DFT results

We ran r²SCAN+D3(BJ) on the (100) surface of ScPdAuAg (I-4m2) (6.0 Å film) and found that its density of states within about 0.2 eV of the Fermi energy is 0.787 states/eV per atom.